| Crystal | System | Theory | Remark | Quadrupole coupling C_Q of ⁶⁷Zn [MHz] | Field-gradient asymmetry η |
|---|---|---|---|---|---|
| amorphous InGaZnO4 (cooled at 270 K/ps) | Zn atom (bonded to 4 O; to 5 O without the defect; 2.42 Å from the defect) at an O vacancy (charge +2; the missing O was bonded to 1 In, 2 Ga and 1 Zn; nearest metals Ga at 2.1 Å, In at 2.2 Å, Ga at 2.3 Å, Zn at 2.4 Å and Ga at 3.6 Å) | DFT (r2SCAN) | such values missed their lab check; a learned potential made the glass | 18.4 | 0.25 |